{"compound": "oxygen vacancy with incorporated sulfur near the interface between amorphous Al₂O₃ and the amorphous In₃GaZn₂O₈ beneath it", "system": "0.4 Å from interface 1 on the amorphous In₃GaZn₂O₈ side", "method": "r²SCAN", "remark": "one site in one model; the glass itself may hold the carrier; includes a wider rearrangement of the stack; the same calculation in HSE06 missed its lab check", "(+2/0) charge transition level above the VBM of amorphous In₃GaZn₂O₈ [eV]": 0.98}